Calculated properties

Q: What does DD-PBE0 on HSE06 geometries give for rhodium replacing titanium in rutile (TiO2) (charge +1, spin 1, about Cs symmetry, nucleus: Ti with 6 O at 1.92 to 2.04 Å, 2.99 Å from the atom with the most spin, mean of 2 alike) (remark: not checked against measurements)?
A: The e²qQ/h of ⁴⁷Ti is -21.3 MHz.

Q: What does r2SCAN on HSE06 geometries give for a complex of titanium replacing hafnium and hydrogen in an interstitial position in o-HfO2 (space group Pca2_1, No. 29) (charge -2, spin 1/2, about C1 symmetry, nucleus: Ti with 7 O at 2.08 to 2.47 Å, part of the defect and with the most spin) (remark: not checked against measurements; the electron may be partly the host's own)?
A: The e²qQ/h of ⁴⁷Ti is 46.3 MHz.

Task: estimate the PBEsol on HSE06 geometries result for technetium replacing titanium in tetragonal TiSrO3 (charge 0, spin 3/2, about C1 symmetry, nucleus: Ti with 6 O at 1.88 to 2.05 Å, 3.9 Å from the atom with the most spin, mean of 3 alike) (remark: not checked against measurements; some of the distortion may be the host's own).
Answer: e²qQ/h of ⁴⁷Ti 3.11 MHz

Task: estimate the DFT-HSE06 result for a complex of titanium replacing silicon and nitrogen in an interstitial position in 4H-SiC (space group P6_3mc, No. 186) (4H polytype, charge +2, spin 1/2, on the quasi-cubic site of Si, about Cs symmetry, nucleus: Ti with 5 C at 1.96 to 2.79 Å, 1 N at 2.15 Å and 2 Si at 2.64 Å, part of the defect, 2.15 Å from the atom with the most spin) (remark: not checked against measurements).
Answer: e²qQ/h of ⁴⁷Ti 58.0 MHz and η_EFG 0.21